First-principles data

tetragonal Pd5Cu3 in P4/mmm, No. 123, shear strain of +1.5% between the [100] and [001] directions
functional: BLYP
electronic density of states near the Fermi level (within about 0.2 eV): 0.975 states/eV per atom

tetragonal Sc3PtAu2 in P4/mmm, No. 123
functional: DFT-PBEsol
electronic density of states near the Fermi level (within about 0.2 eV): 0.725 states/eV per atom

rhombohedral Ag2O (silver oxide) in R-3m, No. 166, (0001) in-plane biaxial strain of +3.6%, no out-of-plane cell relaxation
functional: SOGGA11
electronic density of states near the Fermi level (within about 0.2 eV): 0.723 states/eV per atom
strain energy per atom: 11.54 meV atom⁻¹
average of the two in-plane principal stresses (tension taken as positive): 4.013 GPa

rhombohedral Nb3Ru4In in R-3m, No. 166, (0001) plane strained biaxially by -0.75%
functional: DFT-HSE06
electronic density of states near the Fermi level (within about 0.2 eV): 0.646 states/eV per atom
strain energy per atom: 2.247 meV atom⁻¹
average of the two in-plane principal stresses (tension taken as positive): -3.187 GPa

Y4BiS3 in I4/mmm
functional: r2SCAN+SOC
electronic density of states near the Fermi level (within about 0.2 eV): 0.419 states/eV per atom

tetragonal NbMn2Fe in P4/mmm, No. 123
functional: rVV10
electronic density of states near the Fermi level (within about 0.2 eV): 1.187 states/eV per atom
mean Fermi speed: 2.420 10⁵ m/s
spin polarization P close to the Fermi level: 44.61 %
Voigt–Reuss–Hill shear modulus: 75.11 GPa
Hill-averaged Young's modulus: 200.7 GPa
elastic stiffness c11: 283.4 GPa

orthorhombic InGe2Te3 in Immm, No. 71
functional: r2SCAN+SOC
electronic density of states near the Fermi level (within about 0.2 eV): 0.335 states/eV per atom

monoclinic HfNb3N4 in C2/m, No. 12
functional: MS2
electronic density of states near the Fermi level (within about 0.2 eV): 0.346 states/eV per atom